When PdFe(11-20) (R-3m) (d_slab = 9.5 Å) is calculated with GGA-PBE, the specific surface energy is 1.6 J/m^2. We ran HSE06@PBE on the (100) surface of rutile HfO2 (P42/mnm) (7.3 Å film) and found that its calculated band gap is 5.6 eV. When bulk HfO2 (phase not stated) is measured, the band gap is 5.68 eV. We ran GGA-PBE on Sr2MgReO6 (Fm-3m) (remark: doubtful) and found that its density of states N(E) averaged over approximately EF ± 0.4 eV is 0.321 states/eV per atom and its spin polarization near EF is 58.66 %. When Hf4C3N (Pm-3m) is calculated with DFT-LDA, the density of states N(E) averaged over approximately EF ± 0.4 eV is 0.176 states/eV per atom and the E_mix (ref. HfN and HfC, both Fm-3m) is -53.16 meV atom⁻¹. When an atomically thin sheet of Sb2Te3 (R-3m) (N = 2 layers) is calculated with rSCAN, the valence band maximum below the vacuum level is 4.7 eV. When indium substituting for magnesium (site 3 of 3) in Mg5ZnO6 (C2/m) (1 in every 10 substituted) is calculated with optB88-vdW, the calculated maximum gap around the Fermi energy is 2.745 eV and the calculated energy separation between the highest filled and lowest empty states is 0.000 eV. We ran HSE on a sheet of InGaSe2 (P3m1) (4 layers) and found that its calculated lowest direct bandgap is 1.379 eV. When the (11-20) surface of Al5P2As3 (R3m) (4.0 Å film) is calculated with PBE+D4, the calculated band gap is 2.1 eV. When a neutral In vacancy in InGaPAs (P3m1) (36-atom cell, from the pure elements) is calculated with GGA-PBE, the E_f is 3.6 eV. We ran PW91 on BeZnO2(11-20) (P3m1) (d_slab = 5.9 Å) and found that its E_vac − E_CBM is 3.5 eV. We ran r²SCAN on germanium substituting for nitrogen (site 1 of 2) in Sc2InN3 (Immm) (1 in every 15 substituted) and found that its a is 3.286 Å, its lattice constant b is 4.655 Å, its unit cell dimension c is 9.798 Å, its mean dopant–neighbour distance over the 6 closest atoms is 2.530 Å and its change in average atomic volume is 5.817 %. When tin substituting for antimony in Ga3PAsSb (P3m1) (1 in every 4 substituted) is calculated with GGA-PBEsol, the a is 4.031 Å, the unit cell dimension c is 10.07 Å, the mean dopant–neighbour distance over the 4 closest atoms is 2.576 Å and the change in average atomic volume is -0.352 %.